the gas-phase dissociative electron attachment e⁻ + CuS → Cu + S⁻ by r2SCAN-D4//ωB97X-D3(BJ) (remark: not checked against measurements) -> thermochemical threshold energy at 0 K 1.05 eV